Relaxed structures from a DFT study of a C vacancy near the interface of Al2O3 on 4H-SiC(0001)

They can include metastable forms and reference structures, such as a clean host or a free molecule. Learned potentials proposed many of the starting structures, and made any amorphous part.

A periodic cell (Al100C149H8O162Si150, charge +2), relaxed in HSE06:
569
Lattice="10.6706 11.0892 0 -11.5242 11.0892 0 0.2194 0.2714 24.2736" pbc="T T T"
C -3.357 11.88 0.126
C 7.74 11.88 0.129
C -0.78 3.078 0.233
C -3.79 3.741 0.219
C -4.618 6.651 0.229
C 0.431 8.206 0.207
C -5.52 9.622 0.188
C 5.574 9.622 0.189
C -1.21 14.167 0.231
C -4.222 14.831 0.22
C -7.253 15.523 0.188
C 3.848 15.522 0.183
C -5.052 17.741 0.234
C 0 19.292 0.211
C 0.047 0.086 0.294
C -7.674 7.51 0.284
C 3.422 7.514 0.299
C -2.427 8.908 0.252
C -8.518 10.473 0.278
C 2.582 10.476 0.284
C -0.378 11.176 0.29
C -6.361 12.604 0.325
C 4.738 12.604 0.326
C -2.857 19.997 0.259
C 2.204 2.332 0.38
C 1.282 5.234 0.374
C -1.644 5.975 0.432
C 1.78 13.421 0.374
C 0.855 16.32 0.37
C -2.075 17.064 0.433
Si -2.499 2.515 0.798
Si -6.365 6.187 0.771
Si 4.729 6.187 0.78
Si -4.211 8.397 0.794
Si 6.883 8.397 0.798
Si 6.048 11.35 0.81
Si -5.049 11.35 0.807
Si -2.928 13.606 0.796
Si 5.174 14.356 0.85
Si 0.449 1.835 0.892
Si -3.373 5.444 0.906
Si 1.694 7.013 0.874
Si -7.185 9.206 0.908
Si 3.912 9.208 0.917
Si -10.233 9.894 0.887
Si 0.867 9.897 0.886
Si -2.105 10.677 0.855
Si 8.991 10.676 0.861
Si 0.024 12.926 0.884
Si -5.927 14.356 0.853
Si -3.804 16.534 0.909
Si 1.268 18.1 0.868
Si 2.625 4.052 1.008
Si -1.19 7.698 0.986
Si -8.044 12.156 0.991
Si 3.055 12.159 0.992
Si 2.201 15.141 1.003
Si -1.62 18.786 0.993
Si -0.399 4.737 1.06
Si -0.827 15.827 1.058
C -2.505 2.522 2.731
C -6.368 6.227 2.708
C 4.727 6.227 2.718
C -4.198 8.44 2.715
C 6.897 8.44 2.72
C -5.064 11.388 2.728
C 6.034 11.387 2.73
C -2.934 13.613 2.728
C 0.483 1.805 2.786
C -3.371 5.472 2.793
C 1.741 6.97 2.783
C -1.223 7.708 2.845
C -7.215 9.208 2.781
C 3.883 9.209 2.791
C -10.191 9.927 2.78
C 0.907 9.926 2.78
C -2.082 10.67 2.755
C 9.015 10.669 2.76
C -8.06 12.15 2.835
C 3.038 12.15 2.836
C 0.057 12.895 2.781
C -5.931 14.361 2.759
C 5.17 14.36 2.755
C 2.183 15.117 2.849
C -3.801 16.562 2.795
C 1.315 18.059 2.776
C -1.652 18.797 2.848
C 2.609 4.028 2.856
C -0.386 4.742 2.892
C -0.815 15.833 2.888
Si -1.236 1.304 3.396
Si -2.109 4.235 3.432
Si -5.087 4.999 3.386
Si 3.038 5.762 3.419
Si -2.945 7.206 3.401
Si -5.92 7.951 3.354
Si 5.179 7.951 3.362
Si -8.919 8.694 3.41
Si 2.18 8.695 3.411
Si -0.806 9.444 3.411
Si -3.789 10.166 3.372
Si 7.309 10.164 3.378
Si -6.762 10.913 3.414
Si 4.338 10.915 3.415
Si -9.776 11.648 3.421
Si 1.321 11.649 3.417
Si -1.663 12.397 3.388
Si -4.641 13.12 3.365
Si 6.459 13.119 3.365
Si -7.62 13.881 3.439
Si 3.479 13.883 3.434
Si -2.536 15.327 3.432
Si -5.514 16.088 3.392
Si 2.612 16.853 3.412
Si -3.372 18.296 3.409
Si -1.232 20.532 3.418
Si 0.903 3.512 3.464
Si 0.053 6.48 3.458
Si 0.477 14.605 3.458
Si -0.374 17.571 3.461
C -1.233 1.308 5.299
C 0.906 3.516 5.342
C -2.096 4.252 5.321
C -5.083 5.005 5.286
C 3.036 5.75 5.319
C 0.051 6.478 5.338
C -2.946 7.217 5.298
C -5.926 7.957 5.266
C 5.17 7.957 5.276
C -8.915 8.695 5.304
C 2.182 8.695 5.311
C -0.806 9.446 5.304
C -3.793 10.172 5.274
C 7.305 10.169 5.281
C -6.778 10.916 5.301
C 4.322 10.918 5.302
C 1.325 11.65 5.312
C -9.771 11.651 5.31
C -1.661 12.402 5.29
C -4.65 13.129 5.276
C 6.45 13.127 5.276
C -7.63 13.876 5.325
C 3.469 13.877 5.317
C 0.48 14.609 5.333
C -2.525 15.344 5.32
C -5.512 16.094 5.292
C 2.612 16.842 5.306
C -0.375 17.57 5.336
C -3.374 18.308 5.304
C -1.231 20.535 5.307
Si 0.475 1.788 5.938
Si 2.614 4.019 5.941
Si -0.383 4.746 5.94
Si -3.376 5.492 5.916
Si -6.353 6.241 5.916
Si 4.747 6.239 5.923
Si 1.757 6.972 5.933
Si -1.24 7.717 5.906
Si -4.228 8.453 5.903
Si 6.872 8.452 5.918
Si -7.206 9.188 5.915
Si 3.896 9.194 5.916
Si -10.194 9.925 5.93
Si 0.901 9.925 5.92
Si -2.093 10.679 5.904
Si 9.008 10.671 5.917
Si -5.072 11.405 5.906
Si 6.03 11.403 5.91
Si -8.062 12.146 5.926
Si 3.038 12.15 5.919
Si 0.046 12.887 5.926
Si -2.953 13.623 5.92
Si 8.148 13.617 5.924
Si -5.918 14.37 5.921
Si 5.181 14.37 5.913
Si 2.189 15.115 5.93
Si -0.811 15.843 5.939
Si -3.803 16.585 5.924
Si 1.331 18.064 5.941
Si -1.664 18.809 5.926
C 0.481 1.791 7.824
C 2.612 4.022 7.835
C -0.38 4.751 7.83
C -3.364 5.504 7.803
C 4.741 6.243 7.817
C 1.75 6.97 7.845
C -1.239 7.721 7.804
C -4.228 8.456 7.793
C 6.864 8.457 7.81
C -7.21 9.193 7.812
C 3.883 9.204 7.817
C 0.899 9.913 7.833
C -2.092 10.683 7.793
C 9.006 10.675 7.805
C -5.082 11.405 7.793
C 6.018 11.404 7.798
C -8.063 12.152 7.813
C 3.032 12.155 7.803
C 0.053 12.888 7.809
C -2.958 13.628 7.812
C 8.144 13.625 7.816
C -5.918 14.378 7.813
C 5.184 14.378 7.803
C 2.189 15.117 7.817
C -0.81 15.845 7.823
C -3.797 16.594 7.809
C 4.32 17.332 7.808
C 1.33 18.058 7.825
C -1.664 18.814 7.804
C 0.481 21.009 7.815
Si -0.815 3.013 8.432
Si 4.324 4.515 8.447
Si -1.665 5.991 8.43
Si -4.644 6.731 8.438
Si 3.472 7.482 8.43
Si 0.458 8.191 8.357
Si 8.573 8.949 8.437
Si -2.53 8.962 8.403
Si -5.505 9.683 8.444
Si -8.49 10.429 8.449
Si 2.601 10.443 8.447
Si -0.379 11.165 8.418
Si -3.391 11.902 8.425
Si 7.715 11.894 8.434
Si -6.352 12.648 8.422
Si 4.751 12.651 8.41
Si 1.763 13.396 8.429
Si -1.248 14.115 8.422
Si 3.9 15.607 8.433
Si -2.091 17.096 8.44
Si 3.034 18.558 8.447
Si 0.044 19.285 8.448
Si -0.801 22.235 8.435
Si 2.19 2.292 8.453
Si 1.324 5.232 8.463
Si 6.455 6.731 8.454
Si 5.595 9.687 8.46
Si -4.217 14.886 8.457
Si 6.883 14.882 8.451
Si 0.899 16.336 8.454
O 0.412 8.026 10.19
C -0.823 3.008 10.31
C -1.634 6.024 10.31
C -4.633 6.732 10.322
C 6.445 6.731 10.341
C 3.424 7.502 10.318
C -2.498 8.967 10.278
C 8.564 8.956 10.314
C -5.504 9.675 10.348
C 2.588 10.466 10.347
C -0.379 11.164 10.289
C -3.412 11.891 10.32
C 7.695 11.891 10.33
C -6.352 12.662 10.296
C 4.757 12.67 10.281
C 1.769 13.407 10.338
C -1.268 14.109 10.304
C 3.905 15.603 10.332
C -2.081 17.114 10.311
C 3.026 18.554 10.343
C 0.051 19.272 10.343
C -0.795 22.223 10.319
C 2.196 2.311 10.372
C 4.32 4.516 10.352
C 1.317 5.252 10.395
C 5.574 9.686 10.377
C -8.487 10.442 10.355
C -4.209 14.907 10.379
C 6.899 14.912 10.374
C 0.895 16.319 10.362
Si 0.472 1.776 10.903
Si 4.744 6.254 10.94
Si 1.76 6.968 10.91
Si -1.305 7.727 10.928
Si -7.217 9.183 10.947
Si -2.105 10.692 10.883
Si 9 10.669 10.902
Si 3.073 12.21 10.927
Si 0.041 12.916 10.877
Si -2.977 13.609 10.891
Si 8.134 13.61 10.888
Si -5.904 14.371 10.931
Si 5.194 14.382 10.923
Si 2.199 15.127 10.94
Si -0.846 15.847 10.935
Si 4.333 17.337 10.934
Si 2.629 4.029 10.973
Si -0.423 4.732 10.958
Si -3.33 5.57 11.021
Si -4.225 8.444 10.975
Si 6.869 8.445 11.002
Si 3.863 9.216 10.957
Si -5.125 11.401 10.97
Si 5.983 11.418 10.97
Si -8.036 12.168 10.954
Si -3.749 16.655 11.034
Si 1.323 18.033 10.963
Si -1.673 18.832 10.955
Si 0.481 20.985 10.957
Si 0.941 10.232 11.244
H 0.489 1.737 12.377
H 4.677 6.264 12.428
H 0.08 12.822 12.354
H 4.322 17.312 12.424
O -0.565 4.649 12.535
O 1.629 7.285 12.463
O -1.251 7.978 12.531
O -2.057 10.735 12.52
O 9.077 10.729 12.536
O 8.028 13.538 12.549
O -0.96 15.764 12.515
O -3.131 5.774 12.64
O -4.159 8.328 12.572
O 6.906 8.303 12.598
O -7.318 9.26 12.596
O 3.736 9.295 12.613
O -5.339 11.439 12.6
O 5.774 11.52 12.61
O -7.885 12.244 12.634
O 3.186 12.272 12.596
O -3.083 13.505 12.555
O -5.911 14.268 12.607
O 5.18 14.274 12.598
O 2.358 15.119 12.622
O 1.413 17.979 12.623
O -1.779 18.992 12.608
O 0.472 20.779 12.601
O 2.797 4.027 12.668
O -3.539 16.817 12.661
Al -6.822 10.809 13.49
Al 4.268 10.943 13.527
Al 3.583 13.983 13.541
Al -3.069 7.384 13.571
Al -7.477 13.894 13.554
Al -3.42 18.519 13.556
Al -1.738 4.007 13.681
Al 2.189 8.487 13.661
Al -1.058 9.477 13.66
Al -1.987 12.174 13.72
Al 6.488 13.376 13.687
Al -2.153 15.204 13.668
Al 1.604 19.561 13.671
Al -1.353 20.5 13.689
Al 9.146 12.079 13.766
Al -4.609 13.436 13.755
Al 2.129 16.483 13.945
Al 2.622 5.183 14.118
O -1.195 13.716 14.125
O -0.764 2.556 14.155
O -0.663 11.123 14.365
O 10.474 11.081 14.426
O -3.383 3.726 14.555
O 2.869 6.94 14.623
O -2.411 8.823 14.598
O 0.558 8.959 14.566
O -8.351 10.099 14.597
O 2.76 10.157 14.571
O -3.566 12.106 14.602
O 7.534 12.085 14.592
O 4.623 12.889 14.583
O -6.37 12.954 14.636
O -3.777 14.858 14.578
O -2.819 19.978 14.619
O 3.512 15.43 14.736
O 2.46 18.135 14.725
O 3.979 4.249 14.803
O 0.074 19.871 14.778
Al -10.005 10.962 14.875
Al 1.053 10.988 14.86
O -9.497 12.686 14.891
O 1.56 12.703 14.864
O 1.253 4.446 15.013
O -1.358 5.159 15.041
O 0.843 15.608 14.961
Al 0.698 2.697 15.099
O -5.919 10.411 15.133
O 5.191 10.409 15.135
Al 0.275 13.858 15.061
O -1.747 16.308 15.055
O -3.507 6.774 15.243
O -3.893 17.895 15.238
Al -3.178 5.081 15.717
Al -3.549 16.218 15.726
Al -4.411 11.165 15.781
Al 6.696 11.16 15.787
Al 0.098 5.441 15.97
Al -0.278 16.552 15.987
Al -7.256 9.579 16.068
Al 3.854 9.6 16.063
Al -2.963 8.345 16.233
Al -3.364 19.455 16.226
Al -6.777 12.436 16.269
Al 4.297 12.442 16.253
O 0.918 6.91 16.428
Al 2.811 7.127 16.419
Al 4.008 15.455 16.428
Al 0.365 8.641 16.505
Al -7.059 15.428 16.492
Al 2.416 18.225 16.486
O -10.511 10.634 16.633
O 0.557 10.634 16.601
O -0.568 13.454 16.634
O 0.55 17.959 16.612
Al -0.046 19.685 16.616
O -0.134 2.355 16.674
O 2.287 8.849 16.739
O 5.803 15.43 16.746
O -6.559 7.97 16.827
O 4.501 7.963 16.798
O -8.777 8.853 16.847
O -5.287 15.431 16.794
O -3.723 9.986 16.883
O 7.385 10.001 16.904
O -5.113 12.448 16.9
O 5.965 12.465 16.866
O -7.609 11.082 17.025
O 3.473 11.082 17.013
O -1.373 8.471 17.095
O 3.613 13.834 17.137
O 3.21 5.505 17.228
O -7.468 13.818 17.177
O -1.814 19.522 17.158
O -2.219 5.033 17.307
O -2.627 16.138 17.32
O 2.824 16.595 17.267
Al 0.243 0.897 17.585
O 0.335 4.72 17.638
Al -0.191 12.017 17.577
O -0.072 15.769 17.639
O -3.796 7.424 17.712
Al -4.662 14.001 17.728
Al 6.422 14.008 17.703
O -4.238 18.517 17.707
Al -1.061 3.547 17.774
Al 1.912 10.392 17.836
Al -1.476 14.635 17.76
Al -9.162 10.405 17.857
O -2.979 13.699 18.107
O 8.103 13.688 18.09
Al -5.464 7.758 18.211
Al 5.62 7.753 18.186
Al 1.879 5.12 18.432
Al -2.468 6.43 18.364
O -9.672 12.142 18.386
O 1.431 12.127 18.361
Al 1.456 16.23 18.425
Al -2.886 17.549 18.364
O -1.437 11.192 18.536
O 0.596 9.044 18.604
O 9.661 11.205 18.562
Al -8.251 13.155 18.614
Al 2.841 13.169 18.587
O 0.161 20.123 18.63
Al -3.964 10.292 18.676
Al 7.134 10.282 18.689
Al -1.19 9.054 18.948
O -5.542 9.459 18.886
O 5.549 9.451 18.869
Al -1.619 20.13 18.993
O 2.364 3.519 19.209
O -0.865 13.659 19.224
O 1.943 14.609 19.207
O -0.476 2.617 19.261
O 2.745 9.899 19.279
O -8.385 9.96 19.346
O -1.279 7.217 19.388
Al -2.366 12.515 19.406
Al 8.719 12.526 19.41
O -5.365 14.528 19.377
O 5.731 14.531 19.359
O -1.706 18.304 19.425
O -5.729 6.441 19.52
O 5.343 6.438 19.503
O -4.14 11.877 19.539
O 6.938 11.875 19.541
O -6.919 12.247 19.501
O 4.167 12.249 19.481
O -2.896 9.28 19.598
O 8.197 9.279 19.624
O 1.699 6.405 19.664
Al -6.779 10.436 19.685
Al 4.318 10.442 19.664
O 1.273 17.498 19.686
O -2.961 5.482 19.772
Al 1.775 8.404 19.846
O -3.402 16.591 19.768
Al 1.361 19.488 19.848
Al -4.621 5.096 19.959
Al -5.055 16.191 19.952
Al 0.997 2.827 20.145
Al 0.581 13.915 20.141
Al -5.621 13.129 20.482
Al 5.481 13.126 20.465
O -7.719 8.103 20.626
O 3.331 8.077 20.671
Al -1.654 6.288 20.919
Al -2.1 17.369 20.933
O -0.893 9.681 20.959
O 1.102 12.44 21.047
O -1.314 20.766 20.974
Al -6.663 6.873 21.071
Al 4.428 6.867 21.061
O -10.011 12.446 21.055
O 0.685 4.179 21.208
O -1.9 12.226 21.204
O 9.182 12.221 21.208
O 0.244 15.26 21.203
Al 1.518 5.808 21.429
Al -2.582 9.179 21.402
Al 8.512 9.177 21.426
O -6.586 10.303 21.446
O 4.498 10.294 21.427
Al 1.08 16.89 21.435
O 1.362 9.148 21.515
Al -0.359 11.329 21.5
Al 10.722 11.334 21.508
O 0.946 20.168 21.528
O 3.423 5.45 21.608
O -7.113 13.632 21.619
O 3.995 13.63 21.611
O 2.999 16.544 21.61
O -0.053 6.861 21.709
O -2.806 7.39 21.705
O -0.502 17.923 21.737
O -3.245 18.478 21.726
O -4.646 5.136 21.789
O -4.321 13.414 21.796
O 6.78 13.421 21.788
O -5.086 16.226 21.787
O -5.361 7.862 21.858
O 5.721 7.857 21.853
O -1.841 4.7 22.022
O -3.832 10.346 21.966
O 7.253 10.346 21.974
O -2.283 15.777 22.02
Al -8.069 9.318 22.053
Al 3.019 9.319 22.064
Al 2.56 12.522 22.145
Al -8.552 12.524 22.15
Al -3.263 12.017 22.384
Al 7.823 12.018 22.389
Al -3.431 3.95 22.525
Al -0.008 8.541 22.52
Al -5.345 9.579 22.499
Al 5.737 9.577 22.497
Al -3.871 15.037 22.527
Al -0.437 19.607 22.53
Al -4.2 6.777 22.574
Al -7.584 15.144 22.634
Al 3.519 15.145 22.628
Al -4.644 17.864 22.579
Al -0.691 15.308 22.749
Al -0.253 4.22 22.752
O -7.555 8.053 23.147
O -1.742 9.144 23.128
O -8.337 10.956 23.052
O 2.777 10.96 23.059
O -2.17 20.237 23.136
O 2.604 2.815 23.198
O 1.222 5.277 23.234
O 3.538 8.065 23.166
O -0.031 11.438 23.152
O -11.134 11.451 23.156
O 2.188 13.9 23.193
O 0.799 16.349 23.231
H -6.167 12.871 23.506
H 4.931 12.869 23.506
H -1.372 6.292 23.617
H -1.805 17.383 23.619
